DFT results

- CsYTe$_{2}$ (P-3m1, No. 164): DFT-PBEsol lowest optical-branch frequency at the BZ center (negative for an imaginary mode) 46.51 cm⁻¹, direction-averaged optical dielectric constant 6.826, average lattice thermal conductivity at 300 K 1.724 W m-1 K-1, κ$_{L}$ perpendicular to c at 300 K 1.917 W m-1 K-1, c-axis κ$_{lat}$ at 300 K 1.340 W m-1 K-1, directionally averaged lattice thermal conductivity at 300 K without isotope scattering 1.730 W m-1 K-1
- Rb$_{2}$SnHg$_{2}$Te$_{4}$ (C2/m, No. 12): DFT-PBEsol lowest optical-branch frequency at the BZ center (negative for an imaginary mode) 27.52 cm⁻¹
- In$_{4}$GaP$_{4}$Bi (Imm2, No. 44): GFN1-xTB (tight binding) lowest optical-branch frequency at the BZ center (negative for an imaginary mode) 16.51 cm⁻¹
- CsBaCO$_{3}$F (P-6m2, No. 187): SevenNet-l3i5 (machine-learned potential) lowest optical-branch frequency at the BZ center (negative for an imaginary mode) 56.62 cm⁻¹